With PET-OMAD-S (machine-learned potential), we obtain for CsGaCdCl6 [P312] an elastic modulus C44 of 6.50 GPa, a Poisson's ratio (Voigt–Reuss–Hill average) of 0.336, a longitudinal sound speed in the polycrystalline material of 2.913 km s⁻¹, a transverse acoustic velocity vT in polycrystalline form of 1.448 km s⁻¹ and a Debye temperature derived from elastic moduli of 153.6 K.
Calculations on trigonal Bi2CF2 [#164] with r²SCAN yield an elastic modulus C44 of 42.89 GPa, a Poisson's ratio (Voigt–Reuss–Hill average) of 0.323, a longitudinal sound speed in the polycrystalline material of 3.627 km s⁻¹, a transverse acoustic velocity vT in polycrystalline form of 1.855 km s⁻¹ and a Debye temperature derived from elastic moduli of 241.0 K.
Calculations on Ti6CuTe2 [P-62m] with PET-MAD-S 1.6 (machine-learned potential) yield an elastic modulus C44 of 68.36 GPa, a Poisson's ratio (Voigt–Reuss–Hill average) of 0.286, a longitudinal sound speed in the polycrystalline material of 5.668 km s⁻¹, a transverse acoustic velocity vT in polycrystalline form of 3.101 km s⁻¹ and a Debye temperature derived from elastic moduli of 395.5 K.
Calculations on tetragonal Mo5Ta2 [#139] with EAM (force field) yield an elastic modulus C44 of 105.2 GPa, a Poisson's ratio (Voigt–Reuss–Hill average) of 0.313, a longitudinal sound speed in the polycrystalline material of 5.553 km s⁻¹, a transverse acoustic velocity vT in polycrystalline form of 2.898 km s⁻¹ and a Debye temperature derived from elastic moduli of 381.6 K.
With PBEsol, we obtain for cubic Pd7Fe [#225] an elastic modulus C44 of 99.45 GPa, a max. atomic spin moment ms of 3.298 μB, an E_MAE (easy axis > 0) of 0.000 meV atom⁻¹, a magnetocrystalline anisotropy constant K (K > 0 for an easy axis) of 0.000 MJ/m³, an orbital contribution to the magnetic moment of the most magnetic element of 0.077 μB and a Poisson's ratio (Voigt–Reuss–Hill average) of 0.345.
Calculations on cubic TiP (titanium(III) phosphide) [#225] with BLYP yield an elastic modulus C44 of 55.16 GPa, a Poisson's ratio (Voigt–Reuss–Hill average) of 0.243, a longitudinal sound speed in the polycrystalline material of 7.339 km s⁻¹, a transverse acoustic velocity vT in polycrystalline form of 4.276 km s⁻¹ and a Debye temperature derived from elastic moduli of 555.7 K.
Calculations on Co2PtNi3 [R-3m] with EAM (force field) yield an elastic modulus C44 of 63.10 GPa, a Poisson's ratio (Voigt–Reuss–Hill average) of 0.346, a longitudinal sound speed in the polycrystalline material of 4.942 km s⁻¹, a transverse acoustic velocity vT in polycrystalline form of 2.401 km s⁻¹ and a Debye temperature derived from elastic moduli of 357.7 K.
With MACE-MPA-0 (machine-learned potential), we obtain for Fe2Co3Ge [P-3m1] an elastic modulus C44 of 81.69 GPa, a Poisson's ratio (Voigt–Reuss–Hill average) of 0.306, a longitudinal sound speed in the polycrystalline material of 6.267 km s⁻¹, a transverse acoustic velocity vT in polycrystalline form of 3.314 km s⁻¹ and a Debye temperature derived from elastic moduli of 485.3 K.
Calculations on hexagonal AlGaPd2Cd4 [#187] with PET-OMat-S (machine-learned potential) yield an elastic modulus C44 of 36.99 GPa, a Poisson's ratio (Voigt–Reuss–Hill average) of 0.304, a longitudinal sound speed in the polycrystalline material of 4.060 km s⁻¹, a transverse acoustic velocity vT in polycrystalline form of 2.155 km s⁻¹ and a Debye temperature derived from elastic moduli of 268.4 K.
Calculations on trigonal Al2In4SbAs5 [#156] with GAM yield an elastic modulus C44 of 22.46 GPa, a Poisson's ratio (Voigt–Reuss–Hill average) of 0.245, a Vickers hardness (empirical model) of 3.929 GPa, a longitudinal sound speed in the polycrystalline material of 4.051 km s⁻¹, a transverse acoustic velocity vT in polycrystalline form of 2.353 km s⁻¹ and a Debye temperature derived from elastic moduli of 250.9 K.
With PET-OMat-S (machine-learned potential), we obtain for tetragonal ZrVS4 [#82] an elastic modulus C44 of 6.55 GPa, a Poisson's ratio (Voigt–Reuss–Hill average) of 0.223, a longitudinal sound speed in the polycrystalline material of 2.414 km s⁻¹, a transverse acoustic velocity vT in polycrystalline form of 1.441 km s⁻¹ and a Debye temperature derived from elastic moduli of 155.3 K.
With PET-OMat-S (machine-learned potential), we obtain for rhombohedral Fe9Hf2Sc [#166] an elastic modulus C44 of 60.85 GPa, a Poisson's ratio (Voigt–Reuss–Hill average) of 0.257, a longitudinal sound speed in the polycrystalline material of 4.737 km s⁻¹, a transverse acoustic velocity vT in polycrystalline form of 2.711 km s⁻¹ and a Debye temperature derived from elastic moduli of 376.3 K.
With PET-OMat-S (machine-learned potential), we obtain for tetragonal Pd8Hf [#139] an elastic modulus C44 of 81.56 GPa, a Poisson's ratio (Voigt–Reuss–Hill average) of 0.345, a longitudinal sound speed in the polycrystalline material of 4.428 km s⁻¹, a transverse acoustic velocity vT in polycrystalline form of 2.155 km s⁻¹ and a Debye temperature derived from elastic moduli of 288.0 K.
Calculations on rhombohedral LaH2Br [#166] (at the lattice parameters of LaH2I) with rev-vdW-DF2 yield an elastic modulus C44 of 2.20 GPa.
With MACE-MPA-0 (machine-learned potential), we obtain for Al2CuAgO4 [P-6m2] an elastic modulus C44 of 35.14 GPa and a Poisson's ratio (Voigt–Reuss–Hill average) of 0.308.
Calculations on Ge5Si3 [P-4m2] with MACE-MPA-0 (machine-learned potential) yield an elastic modulus C44 of 56.19 GPa, a Poisson's ratio (Voigt–Reuss–Hill average) of 0.260, a Vickers hardness (empirical model) of 6.788 GPa, a longitudinal sound speed in the polycrystalline material of 5.747 km s⁻¹, a transverse acoustic velocity vT in polycrystalline form of 3.273 km s⁻¹ and a Debye temperature derived from elastic moduli of 385.8 K.